{"compound": "monoclinic Hf2Ta2Se7Te", "space_group": "Pm, monoclinic", "method": "rev-vdW-DF2", "average DOS within approximately ±0.4 eV of the Fermi level [states/eV per atom]": 0.400}
{"compound": "SnH3Cl", "space_group": "Cmc21", "method": "HSE12", "effective mass of electrons [m_e]": 0.50}
{"compound": "tetragonal Co2NiGa", "space_group": "P4/mmm, tetragonal", "method": "PBEsol+SOC", "net spin moment [Bohr magnetons per atom]": 0.7}
{"compound": "Ni2SiS4", "space_group": "Fd-3m", "method": "hybrid DFT (HSE06)", "calculated VBM–CBM gap [eV]": 0.0}